Crystal & Symmetry & Theory & Bulk modulus B$_{0}$ [GPa] \\
\hline
Ca2YGaO & P4/mmm & DFT-r2SCAN & 70 \\
ordered Mg$_{0.75}$Hg$_{0.25}$Se & Pmn2$_{1}$, orthorhombic & r2SCAN+rVV10 & 51 \\
ordered Hf$_{0.2}$Ti$_{0.8}$Ir & P4/mmm, tetragonal & DFT-r2SCAN & 239 \\
SrAg6Sb2 & P4/mmm & DFT-r2SCAN & 59 \\
RhPd$_{2}$Bi$_{4}$ & C2/m, monoclinic & DFT-r2SCAN & 83 \\
AgGaCl$_{4}$ & I$\bar{4}$, tetragonal & r2SCAN+rVV10 & 13 \\
Ca$_{2}$Co$_{5}$Si$_{4}$ & Fmmm, orthorhombic & DFT-r2SCAN & 119 \\
ordered AuTe0.5Se0.5 & Cm & r2SCAN+rVV10 & 31 \\
Ru$_{3}$Pt & P$\bar{6}$m2, hexagonal & DFT-r2SCAN & 314 \\
TiTe & Pnma, orthorhombic & DFT-r2SCAN & 51 \\
Ca$_{4}$YPd$_{5}$ & P4/mmm, tetragonal & DFT-r2SCAN & 64 \\
Ca$_{2}$RhAgN & P4/mmm, tetragonal & DFT-r2SCAN & 82 \\
Sc$_{3}$RuGa$_{2}$Al$_{3}$ & P$\bar{6}$2m, hexagonal & DFT-r2SCAN & 106 \\
TiVAl & P6$_{3}$/mmc, hexagonal & DFT-r2SCAN & 114 \\
Sn3Sb & P4/mmm & r2SCAN+rVV10 & 58 \\
type-d KCuF$_{3}$ & - & DFT-r2SCAN & 63 \\
Ce$_{2}$Te$_{4}$O$_{11}$Cl$_{2}$ & P$\bar{1}$, triclinic & DFT-r2SCAN & 26 \\
ErCu4Ag & F-43m & DFT-r2SCAN & 124 \\
W$_{2}$CoNiP$_{4}$ & P$\bar{3}$m1, trigonal & DFT-r2SCAN & 218 \\
ordered Mg$_{0.5}$Zn$_{0.5}$Ni$_{3}$N & Fm$\bar{3}$m, cubic & DFT-r2SCAN & 202 \\
C$_{6}$H$_{6}$N$_{4}$S$_{2}$ & P2$_{1}$/c, monoclinic & r2SCAN+rVV10 & 19 \\
NaGdCoWO$_{6}$ & P2$_{1}$, monoclinic & r2SCAN+U & 143 \\
CaRh$_{2}$SiP & I4mm, tetragonal & DFT-r2SCAN & 136 \\
La$_{2}$PdAl & P4/mmm, tetragonal & DFT-r2SCAN & 61 \\